r²SCAN predicts that the GaN–a-P0.7Sc0.3O2.2 interface (remark: a learned potential made the glass) has a density of the insulating layer of 2.296 g/cm^3 and an insulator's high-frequency relative permittivity ε∞ of 2.339.
HSE06 with r2SCAN's spin-orbit shift predicts that a GaSe/WTe2 heterobilayer has a theoretical bandgap of WTe2 of 1.139 eV and a theoretical bandgap of GaSe of 2.983 eV.